At the r2SCAN+rVV10 level, orthorhombic intermetallic NiCu$_{3}$ (001) [Pmmn] (d$_{slab}$ = 17.2 Å) shows a surface energy of 2.05 J/m².
According to SCAN+rVV10, the (10-10) surface of YbAuSb [P63mc] (8.1 Å film) (remark: doubtful: it includes the strain energy of another functional's geometry) has a surface energy of 1.19 J/m².
According to MACE-MPA-0 (machine-learned potential), an As atom occupying a P lattice site (AsP) (next to 4 N) in orthorhombic P$_{4}$N$_{6}$O [Pnnm] (1 of 16 replaced) has a substitution energy of 3.13 eV.
At the TM level, monoclinic hafnium tin sulfide HfSn$_{2}$S$_{6}$ [C2/m] shows an onset of strong absorption (10 per μm) of 2.169 eV, a reflectance at 589 nm of 30.96 %, a refractive index at 589 nm of 3.458, an extinction coefficient at 589 nm of 0.400, a refractive index at 193 nm of 2.475 and an extinction coefficient at 193 nm of 2.542.
According to DFT (PBEsol), monoclinic intermetallic W$_{2}$Co$_{3}$Pt$_{4}$ (100) [C2/m] (d$_{slab}$ = 12.1 Å) has a work function of 4.38 eV.
At the hybrid DFT (HSE06) level, the (110) surface of V2MoCr [Fm-3m] (10.5 Å film) (remark: doubtful: it includes the strain energy of another functional's geometry) shows a surface energy of 3.09 J/m².
At the DFT (PBEsol) level, a Ge atom occupying an Al lattice site (GeAl) (site 3 of 3) in orthorhombic intermetallic Ca$_{2}$MgAu$_{3}$Al$_{4}$ [C222] (1 of 12 replaced) (remark: doubtful: it relaxed to a cell whose proportions differ from the given one's by over 8%) shows a density of states within about 0.4 eV of the Fermi level of 0.491 states/eV per atom.
According to hybrid DFT (HSE06), trigonal zirconium nitride Zr$_{2}$N (10-10) [P-3m1] (d$_{slab}$ = 5.6 Å) has a calculated band gap of 0.00 eV.
According to MS-PBEl, a neutral S vacancy defect (VS) (site 6 of 7) in a sheet of Nb$_{2}$Mo$_{3}$S$_{7}$Se$_{3}$ (30-atom supercell, referenced to the pure elements) (remark: doubtful: it includes the strain energy of another functional's geometry) has a formation energy of 2.78 eV.
At the hybrid DFT (HSE06) level, a thin (001)-oriented layer of ordered Ba$_{0.75}$Sr$_{0.25}$ (~14 Å thick ({110} of the parent cubic lattice), outermost Ba replaced by La) shows a calculated band gap of 0.00 eV.
According to r2SCAN+SOC, tetragonal intermetallic YTaAl (100) [P4/nmm] (d$_{slab}$ = 8.1 Å) has a work function of 3.50 eV.
At the DFT (PBEsol) level, a Hf atom occupying a W lattice site (HfW) in hexagonal tungsten trioxide [P6/mmm] (x_Hf = 16.7%) (remark: doubtful: the cells may be in different spin or electronic states, so their differences needn't come from the stated change) shows a net spin moment of the cell of 1.996 μB and a largest spin moment on one atom of 0.147 μB.
According to r2SCANh, BaSrAl4O8 [P1] has a volume of 14.3 Å³ per atom.
According to rev-vdW-DF2, a 2D slab of triclinic Re$_{2}$SSe$_{2}$Te [P-1] (number of layers: 1) has a hole mass (harmonic mean over directions) of 1.027 m_e.
At the DFT (PBEsol) level, a N atom occupying an O lattice site (NO) (site 3 of 4) in triclinic Rb$_{4}$CuSi$_{2}$O$_{7}$ [P-1] (1 of 14 replaced) (remark: doubtful) shows a net spin moment of the cell of 1 μB and a largest spin moment on one atom of 0.601 μB.
According to rev-vdW-DF2, a 2D slab of α-magnesium chloride [R-3m] (2L) has an electron affinity of 2.60 eV.